1. Mg3SiGe (space group Pmc21): PET-OMAD-S (machine-learned potential) bulk modulus 56 GPa